Simulation summary

Formula, Space group, Functional, V/N [Å³ per atom]
Ag1 Ca3 Mg2, "P4/mmm, no. 123", DFT-LDA, 26.5